Simulation summary

crystal; space group; method; remark; magnetic moment per atom [Bohr magnetons per atom]
orthorhombic CrTaO4 (chromium tantalate); Cmmm, orthorhombic; r2SCAN+U+rVV10; -; 0.00
trigonal Fe3B7O13I boracite; -; r2SCAN+U; -; 0.00
rhombohedral Ba2O6TeZr; R-3, rhombohedral; r²SCAN; -; 0.00
Ca2BrCl3; Pn-3m; r2SCAN+rVV10; -; 0.00
BaCu2As2; I4/mmm; GGA-PBEsol; -; 0.00
monoclinic Ru2S3Se; P2_1, monoclinic; r2SCAN+rVV10; -; 0.00
rhombohedral ClCuS3Sc2; R-3m, rhombohedral; r2SCAN+D3; -; 0.00
tetragonal Ba2FeO6Ti; I4/mmm, tetragonal; GGA-PBE; -; 0.00
Cs2FeAuCl6; I4/mmm; r2SCAN+U+rVV10; -; 0.00
monoclinic SrSiO3 (strontium metasilicate); Cm, monoclinic; GGA-PBE; -; 0.00
orthorhombic C2Cl4N3P; Cmcm, orthorhombic; r2SCAN+D4; -; 0.00
orthorhombic Ca2HgIr2; Immm, orthorhombic; r²SCAN; the magnetic order is undecided; 0.08
cubic F6PoRb2; Fm-3m, cubic; PBE0; -; 0.00
NaCrO3; Pnma; r2SCAN+U; -; 0.00
Zr3Pt3Sb4; I-43d; r2SCAN+rVV10; -; 0.00
orthorhombic BeCSi; Cmcm, orthorhombic; r²SCAN; -; 0.00
monoclinic Ca3Ge8K2; Pm, monoclinic; r²SCAN; -; 0.00
tetragonal Ga2GeN4Zn; I-4, tetragonal; r2SCAN+rVV10; -; 0.00
orthorhombic AlKS2; P2_12_12_1, orthorhombic; r²SCAN; -; 0.00
tetragonal barium cyanamide; -; HSE06; -; 0.00
double perovskite CaO6Sr2U; -; r2SCAN+U; -; 0.00
tetragonal BaIr2P2; P4/nmm, tetragonal; r²SCAN; -; 0.00
monoclinic MoO7WZn; P2_1, monoclinic; r²SCAN; -; 0.00
orthorhombic ScGe (scandium monogermanide); Cmcm, orthorhombic; r²SCAN; -; 0.00
hexagonal TeO3 (tellurium trioxide); P6_322, hexagonal; r2SCAN+rVV10; -; 0.00
hexagonal BeSe2Zn; P6_3mc, hexagonal; r²SCAN; -; 0.00
tetragonal Al6Lu3Pt5; I4/mmm, tetragonal; r²SCAN; -; 0.00
monoclinic F8Mn3; P2, monoclinic; r2SCAN+U; -; 1.18
tetragonal B2MoTa2; P4/mbm, tetragonal; r²SCAN; -; 0.00
monoclinic BiLa3Se3; Cc, monoclinic; r2SCAN+rVV10; -; 0.00
monoclinic LiNaO8Re2; C2, monoclinic; r²SCAN; -; 0.00
beta-beryllium hydroxide; -; GGA-PBE; -; 0.00